{"compound": "La8Cu2Ag", "space_group": "C2/m", "method": "r²SCAN", "Cu-site bond length averaged over the 7 nearest neighbours [angstrom]": 3.122}
{"compound": "MgCdCu4P4", "space_group": "C2/m, no. 12", "method": "r²SCAN", "Cu-site bond length averaged over the 7 nearest neighbours [angstrom]": 2.449}